* a-InGaZnO4 (cooling rate 270 K/ps), Zn atom (bonded to 4 O; to 3 O without the defect; 3.89 Å from the defect) at interstitial H (charge -1; as H on metal; nearest metals Ga at 1.6 Å, Ga at 2.0 Å, In at 2.6 Å, Zn at 3.5 Å and Zn at 3.5 Å): DFT (r2SCAN) (remark: not checked against measurements; a learned potential made the glass; usually not the lowest form at this charge; without the cell's charged background, about 0.2 eV higher per unit of positive charge; with the core hole its sign may differ) initial-state Zn 1s core-level binding energy shift relative to the Zn average in the defect-free film 0.11 eV, initial-state ΔBE(Zn 1s) vs. the same atom without the defect -0.54 eV